- AuGaBi3 (Ima2): r²SCAN+rVV10 ε_2^inter(3 eV) 13, ε_2^inter(5 eV) 4.9
- ScZrFeCu (F-43m): r2SCAN meta-GGA ε_2^inter(0.5 eV) 75, ε_2^inter(0.75 eV) 31, ε_2^inter(1 eV) 22, ε_2^inter(1.25 eV) 24, ε_2^inter(1.5 eV) 20, ε_2^inter(2 eV) 14
- Fe15Si (Pm-3m): r2SCAN meta-GGA ε_2^inter(0.5 eV) 103, ε_2^inter(0.75 eV) 53, ε_2^inter(1 eV) 34, ε_2^inter(1.25 eV) 24, ε_2^inter(1.5 eV) 20, ε_2^inter(2 eV) 18
- LaZn2Ga2 (#139): r2SCAN meta-GGA ε_2^inter(0.5 eV) 37, ε_2^inter(0.75 eV) 32, ε_2^inter(1 eV) 27, ε_2^inter(1.25 eV) 25, ε_2^inter(1.5 eV) 23, ε_2^inter(2 eV) 25
- SrAg2InSn (#44): r2SCAN meta-GGA ε_2^inter(0.5 eV) 18, ε_2^inter(0.75 eV) 22, ε_2^inter(1 eV) 18, ε_2^inter(1.25 eV) 15, ε_2^inter(1.5 eV) 16, ε_2^inter(2 eV) 17
- Mg2TiIn4 (#139): r2SCAN meta-GGA ε_2^inter(0.5 eV) 15, ε_2^inter(0.75 eV) 22, ε_2^inter(1 eV) 26, ε_2^inter(1.25 eV) 34, ε_2^inter(1.5 eV) 33, ε_2^inter(2 eV) 32
- BaPdPtIn2 (#129): r2SCAN meta-GGA ε_2^inter(3 eV) 7.6, ε_2^inter(5 eV) 4.4
- Sr3Rh2O7 (#139): r2SCAN meta-GGA ε_2^inter(3 eV) 3.5, ε_2^inter(5 eV) 6.5